Computed values

| crystal | space group | theory | remark | formation energy [eV/atom] |
|---|---|---|---|---|
| Co1 Ga1 Pt1 U2 | Pmc21, orthorhombic | PET-OMat-S (machine-learned potential) | - | -0.4 |
| P2 Rb1 Tl1 Zn2 | P-3m1, trigonal | r2SCAN | - | -0.4 |
| Pt3 Ta4 | P6/mmm, hexagonal | PBEsol | - | -0.5 |
| Pt1 Se4 W1 | R-3m, rhombohedral | HSE06 | doubtful: it includes the strain energy of another functional's geometry | -0.3 |
| Ge4 Pd3 Pt1 | Pm, monoclinic | PBEsol | - | -0.5 |
| Ag1 C1 N1 O1 | Cm, monoclinic | LDA | doubtful: it includes the strain energy of another functional's geometry | -0.3 |
| Al3 Co1 Ta2 | R-3m, rhombohedral | WC | doubtful: it includes the strain energy of another functional's geometry | -0.4 |
| Al1 Hf2 O1 | P63/mmc, hexagonal | GAM | - | -1.0 |